First-principles data

Crystal & Symmetry & Functional & Result \\
\hline
Ag$_2$Au$_2$Ge (silver gold germanide) & C2/m & r2SCAN meta-GGA & plasma frequency 5.08 eV; RMS Fermi velocity 8.28 ×10⁵ m/s; ρ·λ 16.6 ×10⁻¹⁶ Ω m²; ħω_p,min 4.91 eV; maximum plasma energy ħω_p 5.19 eV; resistivity × MFP along the best axis 16.1 ×10⁻¹⁶ Ω m² \\
V6PtGa & Pm-3 & r2SCAN meta-GGA & Fermi-level DOS including spin-orbit effects 0.91 per eV per atom \\